Simulation summary

Task: estimate the ωB97X-D3(BJ) result for gaseous WCl4Br⁻ (triplet, anion of: bromotetrachlorotungsten).
Answer: largest chlorine–tungsten–chlorine bond angle 120 °

Q: What does ωB97X-D3(BJ) give for gaseous WPhCl5 (name: pentachloro(phenyl)tungsten)?
A: The largest chlorine–tungsten–chlorine bond angle is 175 °.

Q: What does ωB97X-D3(BJ) give for gaseous W(tBu)Cl5⁻ (doublet, anion of: (tert-butyl)pentachlorotungsten)?
A: The largest chlorine–tungsten–chlorine bond angle is 174 °.